First-principles data

When the reaction 1/2 Cl2(g) → Cl(surface) on clean Al(110) surface after uptake of 2.2 Cl atoms/nm² (periodic surface cell, 0.90 nm² in area) is calculated with r2SCAN+rVV10 (remark: this method missed its lab check), the mean ΔE_rxn from zero up to this coverage is -2.55 eV and the average reaction energy from 1.1 per nm² to this coverage is -2.53 eV.
We ran RPBE//r2SCAN+rVV10 on the reaction NH2(surface) + 1/2 F2(g) → F(surface) + 1/2 N2(g) + H2(g) on AlN(10-10), with one NH2 on each top Al and one H on each top N, after replacing 2.2 NH2 per nm² by F (periodic surface cell, 0.93 nm² in area) (remark: not checked against measurements) and found that its mean ΔE_rxn from zero up to this coverage is -3.46 eV.
When the reaction N(surface) + 3 HF(g) → 3 F(surface) + NH3(g) on restructured clean β-Si3N4(0001) after N-to-F exchange of 2.7 N nm⁻² at 3 F per N removed (periodic surface cell, 1.50 nm² in area) is calculated with RPBE//r2SCAN+rVV10 (remark: not checked against measurements; a rebuilt layer, which a real surface needn't reach; its edge-sharing tetrahedra may be unusually reactive; this coverage is unstable against its neighbours, or a lower structure was missed), the mean ΔE_rxn from zero up to this coverage is -6.42 eV and the average reaction energy from 2.0 per nm² to this coverage is -1.43 eV.
When the reaction O(surface) + H2S(g) → S(surface) + H2O(g) on initially bare monoclinic HfO2(-111), after replacing 5.3 O per nm² by S (1.31 nm² cell) is calculated with rev-vdW-DF2//r2SCAN+rVV10 (remark: not checked against measurements), the mean ΔE_rxn from zero up to this coverage is 0.20 eV and the average reaction energy from 3.1 per nm² to this coverage is 0.53 eV.